Computed values

formula & space group & system & method & lattice constant a [Å] & lattice constant c [Å] & density [g/cm³] & mean distance to the nearest neighbour [Å] & shortest distance from Ni to its first shell of neighbours [Å] & longest distance from Ni to its first shell of neighbours [Å] \\
\hline
hexagonal Co-Pt-Ni compound Co$_6$PtNi & P-6m2 & +1% uniaxial strain along [11-20] & GGA-PBEsol & 5.029 & 4.023 & 11.37 & 2.446 & 2.486 & 2.541 \\